Simulation summary

* (110)-oriented tetragonal NiCuAl surface in I4mm, tetragonal, 10.3 Å film: r²SCAN average nearest-neighbor distance ⟨dNN⟩ 2.422 Å, slab thickness between the outermost nuclei 8.396 Å, shortest interatomic distance 2.346 Å
* CdSn2As2 in R-3m, (11-20) surface, 4.0 Å film: r²SCAN average nearest-neighbor distance ⟨dNN⟩ 2.636 Å, slab thickness between the outermost nuclei 2.145 Å, shortest interatomic distance 2.633 Å
* (010)-oriented monoclinic Cu2HgGeSSe3 surface in Cm, monoclinic, 12.1 Å film: r²SCAN average nearest-neighbor distance ⟨dNN⟩ 2.326 Å, slab thickness between the outermost nuclei 12.32 Å, shortest interatomic distance 2.119 Å
* (010)-oriented monoclinic La3Pt2Ge4 surface in C2/m, monoclinic, 8.7 Å film: r²SCAN average nearest-neighbor distance ⟨dNN⟩ 2.652 Å, slab thickness between the outermost nuclei 6.749 Å, shortest interatomic distance 2.438 Å
* (11-20)-oriented rhombohedral MgHg2ZnS4 surface in R3m, rhombohedral, 4.0 Å film: HSE average nearest-neighbor distance ⟨dNN⟩ 2.313 Å, slab thickness between the outermost nuclei 2.557 Å, shortest interatomic distance 2.202 Å
* TaCu2 in P6/mmm, (11-20) surface, 4.2 Å film: r²SCAN average nearest-neighbor distance ⟨dNN⟩ 2.604 Å, slab thickness between the outermost nuclei 2.572 Å, shortest interatomic distance 2.604 Å
* Sc2Au3Ag, (110) film, about 12 Å thick, with Zn for the outermost Ag: GGA-PBEsol average nearest-neighbor distance ⟨dNN⟩ 2.796 Å, thickness d from the bottommost to the topmost atom 9.958 Å, minimum distance d_min from a substitution site to any atom in the rest of the slab 2.749 Å
* (110)-oriented tetragonal Zr2Ti2VN5 surface in I4mm, tetragonal, 8.7 Å film: r²SCAN average nearest-neighbor distance ⟨dNN⟩ 2.065 Å, slab thickness between the outermost nuclei 6.749 Å, shortest interatomic distance 1.955 Å
* TiTa in P4/nmm, (100) surface, 8.2 Å film: r²SCAN average nearest-neighbor distance ⟨dNN⟩ 2.748 Å, slab thickness between the outermost nuclei 6.421 Å, shortest interatomic distance 2.707 Å
* CrRh5 in Cmmm, (010) surface, 11.2 Å film: r²SCAN average nearest-neighbor distance ⟨dNN⟩ 2.618 Å, slab thickness between the outermost nuclei 9.296 Å, shortest interatomic distance 2.589 Å
* (11-20)-oriented hexagonal BaPdP surface in P63/mmc, hexagonal, 10.4 Å film: r²SCAN average nearest-neighbor distance ⟨dNN⟩ 2.657 Å, slab thickness between the outermost nuclei 8.698 Å, shortest interatomic distance 2.311 Å
* FeNb2O6 in C2/m, (001) surface, 17.9 Å film: HSE average nearest-neighbor distance ⟨dNN⟩ 1.853 Å, slab thickness between the outermost nuclei 17.86 Å, shortest interatomic distance 1.765 Å
* (001)-oriented monoclinic Ti2W2C3 surface in C2/m, monoclinic, 15.4 Å film: r²SCAN average nearest-neighbor distance ⟨dNN⟩ 2.061 Å, slab thickness between the outermost nuclei 13.79 Å, shortest interatomic distance 1.936 Å
* (110)-oriented cubic Cs2LiFeCl6 surface in Fm-3m, cubic, 10.6 Å film: HSE (remark: not the ground state) average nearest-neighbor distance ⟨dNN⟩ 2.621 Å, slab thickness between the outermost nuclei 10.51 Å, shortest interatomic distance 2.262 Å
* Rb5Au3O2 in Pbam, (100) surface, 14.6 Å film: HSE average nearest-neighbor distance ⟨dNN⟩ 2.701 Å, slab thickness between the outermost nuclei 14.48 Å, shortest interatomic distance 1.950 Å
* (0001)-oriented hexagonal Ta3Te4 surface in P63/m, hexagonal, 7.1 Å film: r²SCAN average nearest-neighbor distance ⟨dNN⟩ 2.724 Å, slab thickness between the outermost nuclei 6.355 Å, shortest interatomic distance 2.648 Å
* (110)-oriented cubic PdCuAl2 surface in Fm-3m, cubic, 8.5 Å film: r²SCAN average nearest-neighbor distance ⟨dNN⟩ 2.563 Å, slab thickness between the outermost nuclei 6.469 Å, shortest interatomic distance 2.526 Å
* (110)-oriented tetragonal Ti4WCo3 surface in P4/mmm, tetragonal, 4.3 Å film: r²SCAN average nearest-neighbor distance ⟨dNN⟩ 2.380 Å, slab thickness between the outermost nuclei 2.395 Å, shortest interatomic distance 2.346 Å
* rhombohedral GeSbTe3 in R3m, rhombohedral, sheet, 3 layers: r2SCAN+rVV10 average nearest-neighbor distance ⟨dNN⟩ 2.920 Å, thickness d from the bottommost to the topmost atom 28.25 Å, avg. interlayer spacing 10.48 Å
* (11-20)-oriented hexagonal Nb4AlC2As surface in P-6m2, hexagonal, 6.4 Å film: r²SCAN average nearest-neighbor distance ⟨dNN⟩ 2.258 Å, slab thickness between the outermost nuclei 5.752 Å, shortest interatomic distance 2.087 Å
* (10-10)-oriented rhombohedral La4AuAg2Ga surface in R-3m, rhombohedral, 6.1 Å film: r²SCAN average nearest-neighbor distance ⟨dNN⟩ 3.009 Å, slab thickness between the outermost nuclei 4.672 Å, shortest interatomic distance 2.878 Å
* (001)-oriented tetragonal CaCo4Sn6 surface in I-42m, tetragonal, 9.3 Å film: r²SCAN average nearest-neighbor distance ⟨dNN⟩ 2.576 Å, slab thickness between the outermost nuclei 8.835 Å, shortest interatomic distance 2.456 Å
* AgCd2GaS4 in I-42m, (100) surface, 11.5 Å film: HSE average nearest-neighbor distance ⟨dNN⟩ 2.350 Å, slab thickness between the outermost nuclei 11.84 Å, shortest interatomic distance 2.212 Å
* RuIr4 in I4/m, (100) surface, 6.0 Å film: r²SCAN average nearest-neighbor distance ⟨dNN⟩ 2.605 Å, slab thickness between the outermost nuclei 5.092 Å, shortest interatomic distance 2.579 Å